Magnesium at the hafnium position adjacent to lanthanum at the hafnium position in monoclinic hafnium dioxide was studied in r²SCAN, where its metastable (2-/3-) thermodynamic transition level above the valence band edge equals 1.19 eV.